{"formula": "O vacancy with added F near the amorphous HfO2/amorphous In2O3 interface", "case": "1.3 Å into the amorphous In2O3 from interface 1", "xc": "HSE", "remark": "one site in one model; shallow levels aren't counted", "stable charge across the gap of amorphous In2O3 [e]": 1}